{"compound": "Au on Si's site near the interface of pseudomorphic Si0.75Ge0.25 on Si(001)", "system": "2.0 Å into the Si from interface 1, at a site bonded to 4 Si", "method": "hybrid DFT (HSE06)", "remark": "one site in one model", "vertical transition level relative to the valence band maximum of Si0.75Ge0.25, q = 0 → -1 [eV]": 0.53, "Franck-Condon relaxation energy in charge state -1 after the vertical transition from 0 [eV]": 0.16, "vertical transition level relative to the valence band maximum of Si0.75Ge0.25, q = -1 → 0 [eV]": 0.22, "Franck-Condon relaxation energy in charge state 0 after the vertical transition from -1 [eV]": 0.14, "ΔQ = (Σ mi ΔR_i²)^½ between charge states 0 and -1 [amu^½ Å]": 2.4}